Simulation summary

Task: estimate the rev-vdW-DF2//r2SCAN+rVV10 result for the etch step (*O)SiF3 + HCl(g) → *OH + SiClF3(g) (HCl breaking the last Si-O back bond; once the site has reacted with 2 HF) on F/α-cristobalite SiO$_2$(101) at a coverage of 4.9 nm⁻² (A$_{cell}$ = 1.63 nm²) (remark: r2SCAN+rVV10 missed its lab check on barriers).
Answer: ΔE‡ relative to the adsorbed reactants 1.35 eV, transition-state energy minus the sum of the isolated reactant energies 1.08 eV, activation energy of the reverse reaction starting from the adsorbed products 1.02 eV and overall reaction barrier, taken as the greatest climb from any state to a later one on the energy profile including desorption 1.35 eV

Q: What does HSE06-D3(BJ)//r2SCAN+rVV10 give for the reaction GeCl2(g) + H* → GeHCl2* (insertion in a surface bond) at a surface Si atom on Si(110)-H surface (in-plane supercell area 1.25 nm²) (remark: not checked against measurements)?
A: The forward reaction barrier from the adsorbed state is 1.29 eV, the ΔE‡ measured from the infinitely separated reactants is 0.62 eV, the reverse reaction barrier is 1.71 eV and the ΔE‡_overall, largest rise from any state to a subsequent one is 1.29 eV.

Q: What does RPBE//r2SCAN+rVV10 give for the reaction SiMe2(NMe2)2 → SiMe2(NMe2)* + NMe2* (dissociative adsorption) on bare (0001) surface of α-Al$_2$O$_3$ (in-plane supercell area 1.37 nm²) (remark: r2SCAN+rVV10 missed its lab check on barriers)?
A: The forward reaction barrier from the adsorbed state is 0.61 eV, the ΔE‡ measured from the infinitely separated reactants is 0.15 eV and the reverse reaction barrier is 0.83 eV.

Q: What does optB88-vdW//r2SCAN+rVV10 give for the reaction pyridine → C5H4N* + H* (by C-H scission) on TiN(111) terminated by a full O overlayer where the next N plane would sit, with one H per three O (in-plane cell area 0.93 nm²) (remark: r2SCAN+rVV10 missed its lab check on barriers; from a constrained structure, not a true saddle)?
A: The transition-state energy relative to the adsorbed state is 3.68 eV and the transition-state level, with the zero of energy at the separated reactants is 2.77 eV.

Q: What does RPBE//r2SCAN+rVV10 give for the reaction Cl* + H* → HCl(g) (recombinative desorption) at two bonded surface atoms (Ge-Cl and Ge-H) on H-covered Si(110) surface, apart from the reacting sites (in-plane supercell area 1.25 nm²) (remark: r2SCAN+rVV10 missed its lab check on barriers)?
A: The energy barrier is 1.76 eV, the reverse reaction barrier relative to the adsorbed product state is 0.21 eV and the energetic span of the reaction path, desorption included (largest rise from any state to a later one) is 1.76 eV.

Q: What does HSE06-D3(BJ)//r2SCAN+rVV10 with a CCSD(T) cluster correction give for the etch step (*N)2(*NH)Si(CF3) + HCl(g) → (*N)2(*NH)SiCl + CHF3(g) (HCl replacing CF3) on β-Si$_3$N$_4$(0001) with NH$_2$ and NH coverages of 6.0 and 6.0 nm⁻² (A$_{cell}$ = 1.50 nm²) (remark: r2SCAN+rVV10 missed its lab check on barriers)?
A: The ΔE‡ relative to the adsorbed reactants is 2.58 eV, the transition-state energy minus the sum of the isolated reactant energies is 2.38 eV and the activation energy of the reverse reaction starting from the adsorbed products is 4.04 eV.

Q: What does HSE06-D3(BJ)//r2SCAN+rVV10 give for the reaction Hf(NMe2)4 → Hf(NMe2)3* + NMe2* (dissociative adsorption) on adsorbate-free Ge(100) reconstructed p(2×2) with buckled dimers (in-plane supercell area 1.28 nm²) (remark: r2SCAN+rVV10 missed its lab check on barriers)?
A: The forward reaction barrier from the adsorbed state is 0.36 eV, the ΔE‡ measured from the infinitely separated reactants is -2.61 eV and the reverse reaction barrier is 0.21 eV.

Task: estimate the r2SCAN+rVV10 result for the reaction SiH2(g) + H* → SiH3* (insertion in a surface bond) at a surface Si atom on H-covered Si(001)-2×1, with one C atom just under the site (2.36 nm² cell) (remark: not checked against measurements; no saddle was found).
Answer: energy barrier measured from the start of the path 0.00 eV